{"compound": "amine-functionalized monoclinic HfO2(001) bearing 3.8 bridging NH2 and 3.8 bridging OH groups per square nanometer", "system": "reaction O-H* + MoO2Cl2 → O-MoO2Cl* + HCl at a full inhibitor layer of aniline (bound by aniline + NH2* → C6H6N* + NH3; 3.8 per nm²), less one molecule per cell,, 1.06 nm² supercell, gas pressure 10 Pa", "method": "transition-state theory on rev-vdW-DF2//r²SCAN+rVV10", "remark": "not checked against measurements; from a constrained structure, not a true saddle; the slab has a lower form; the true top may be higher; with estimated vibrations", "log10 of the site-normalized net reaction rate in s⁻¹ at 250 °C, with competing channels neglected": -2.3, "log10 of the site-normalized net reaction rate in s⁻¹ at 400 °C, with competing channels neglected": -2.0, "log10 of the site-normalized net reaction rate in s⁻¹ at 550 °C, with competing channels neglected": -1.7}